Computed values

1. AgLiH2O2 in Pma2, under an applied pressure of 6 GPa: DFT-PBEsol lattice constant a 5.521 Å, lattice constant b 6.212 Å, density 5.141 g/cm³, shortest distance from Li to its first shell of neighbours 1.936 Å, longest distance from Li to its first shell of neighbours 1.936 Å, change in volume -13.34 %
2. TiHfMgSrO6 in F-43m: DFT-PBE volume 12.7 Å³/atom
3. Mo2Co intermetallic in Fm-3m: DFT-PBE (remark: not the ground state) density of states within about 0.2 eV of the Fermi level 1.397 states/eV per atom, mean Fermi velocity 3.172 10⁵ m/s, spin polarisation near the Fermi level 4.24 %
4. GeTiO4 in P-421m, -0.8% biaxial strain in the (001) plane: PET-OMAD-S (machine-learned potential) volume 9.8 Å³/atom
5. HfTaC in P3m1: SevenNet-l3i5 (machine-learned potential) formation energy -0.64 eV/atom
6. Tl2NiSnTe4 (thallium nickel tin telluride) in I-42m: DFT-PBEsol volume 28.1 Å³/atom
7. Mn6PbGe (manganese lead germanide) in P4/mmm: DFT-PBE (remark: not the ground state) density of states within about 0.2 eV of the Fermi level 0.977 states/eV per atom, spin polarisation near the Fermi level -28.89 %, largest spin moment on one atom 2.411 μB
8. ordered W0.5Mo0.5N in P3m1, (0001) in-plane biaxial strain of +2%: DFT-r2SCAN lattice constant a 2.905 Å, lattice constant c 22.75 Å, density 12.30 g/cm³, mean distance to the nearest neighbour 2.174 Å, shortest distance from N to its first shell of neighbours 2.140 Å, longest distance from N to its first shell of neighbours 2.269 Å
9. CoPdNi2Ge4 (cobalt palladium nickel germanide) in Pm, -0.75% uniaxial strain parallel to [100]: DFT-PBE density of states within about 0.2 eV of the Fermi level 0.321 states/eV per atom
10. WRuIrCo intermetallic in Pmmm, lattice fixed to that of NbRuIrCo: LAK density of states within about 0.2 eV of the Fermi level 0.686 states/eV per atom, mean Fermi velocity 3.780 10⁵ m/s, spin polarisation near the Fermi level -19.03 %, largest spin moment on one atom 1.852 μB
11. ordered Mg0.4Cd0.2Zn0.4O in R3m: DFT-PBE computed smallest direct gap 0.872 eV
12. L12 PtFe3 in Pm-3m, (001) in-plane biaxial strain of +1%: DFT-r2SCAN computed band gap 0.00 eV
13. Ti2ZrS6 in P-3m1: DFT (LDA) (remark: without LO-TO splitting) highest zone-center phonon 376 cm-1
14. WGeTi in C2/m: DFT-PBEsol formation energy -0.22 eV/atom
15. GaInNAs in R3m: PET-OMat-S (machine-learned potential) elastic constant C44 29.89 GPa
16. Mn3Ni2Si (manganese nickel silicide) in Fd-3m, (001) in-plane biaxial strain of +1.5%: DFT-PBEsol density 6.961 g/cm³, mean distance to the nearest neighbour 2.378 Å, shortest distance from Si to its first shell of neighbours 2.290 Å, longest distance from Si to its first shell of neighbours 2.319 Å, strain normal to the (001) plane -1.051 %